1. L12 MnNi₃ [Pm3̄m, No. 221], -0.8% biaxial strain in the (001) plane: MACE-MPA-0 (machine-learned potential) E_strained − E_unstrained 1.355 meV atom⁻¹, mean in-plane stress (negative in compression) -2.412 GPa
2. trirutile-type MgTa₂O₆, +1.6% uniaxial strain along [110]: r²SCAN E_strained − E_unstrained 3.306 meV atom⁻¹, σ_uniaxial (tensile > 0) 5.743 GPa
3. Si₄GeSn₃ [R3m, No. 160], +1% biaxial strain in the (0001) plane: PET-OMAD-S (machine-learned potential) E_strained − E_unstrained 1.610 meV atom⁻¹, mean in-plane stress (negative in compression) 1.028 GPa
4. Ag₂ZrCl₆ [R3̄, No. 148], +2% biaxial strain in the (0001) plane: PET-MAD-S 1.6+D3(BJ) (machine-learned potential) E_strained − E_unstrained 2.131 meV atom⁻¹, mean in-plane stress (negative in compression) 0.662 GPa
5. Mg₂Hg₃Se₃Te₂ [R3m, No. 160], +3% biaxial strain in the (0001) plane, other dimensions held: HSE06 E_strained − E_unstrained 16.66 meV atom⁻¹, mean in-plane stress (negative in compression) 2.710 GPa
6. Li₄AgCl₅ [R3m, No. 160], +2% uniaxial strain along [1-100]: r²SCAN E_strained − E_unstrained 0.529 meV atom⁻¹, σ_uniaxial (tensile > 0) 0.401 GPa
7. beta-cristobalite SiO₂ [I4̄2d, No. 122], -0.8% biaxial strain in the (001) plane: MS2 E_strained − E_unstrained 0.482 meV atom⁻¹, mean in-plane stress (negative in compression) -0.297 GPa
8. LuScAu₂O₆ [P2/m, No. 10], +4.5% biaxial strain in the (100) plane, other dimensions held: PET-MAD-S 1.6 (machine-learned potential) E_strained − E_unstrained 60.18 meV atom⁻¹, mean in-plane stress (negative in compression) 14.58 GPa
9. wurtzite ZnO [P6₃mc, No. 186], -1% uniaxial strain along [1-100]: PBEsol E_strained − E_unstrained 0.420 meV atom⁻¹, σ_uniaxial (tensile > 0) -1.131 GPa
10. AuGaTe₂ [P1, No. 1], +1% biaxial strain in the (001) plane: rVV10 E_strained − E_unstrained 1.143 meV atom⁻¹, mean in-plane stress (negative in compression) 0.589 GPa
11. HgPbSe2 [P-4m2], +2% biaxial strain in the (110) plane: r²SCAN E_strained − E_unstrained 1.395 meV atom⁻¹, mean in-plane stress (negative in compression) 0.313 GPa
12. Y2O2Te [I4/mmm], -1.6% biaxial strain in the (110) plane: r²SCAN E_strained − E_unstrained 5.897 meV atom⁻¹, mean in-plane stress (negative in compression) -3.005 GPa
13. CsRbCaCl₄ [I4mm, No. 107], -1.2% biaxial strain in the (001) plane: LDA E_strained − E_unstrained 1.833 meV atom⁻¹, mean in-plane stress (negative in compression) -0.813 GPa
14. Na₂TlInBr₄ [P2/m, No. 10], +3% uniaxial strain along [100], other dimensions held: MACE-MPA-0 (machine-learned potential) E_strained − E_unstrained 2.165 meV atom⁻¹, σ_uniaxial (tensile > 0) 0.679 GPa
15. LaScTa₂O₈ [C2, No. 5], -1% biaxial strain in the (100) plane: PET-MAD-S 1.6+D3(BJ) (machine-learned potential) E_strained − E_unstrained 2.279 meV atom⁻¹, mean in-plane stress (negative in compression) -3.017 GPa
16. Si [Ia3̄, No. 206], -0.5% biaxial strain in the (111) plane: PBEsol E_strained − E_unstrained 0.532 meV atom⁻¹, mean in-plane stress (negative in compression) -0.967 GPa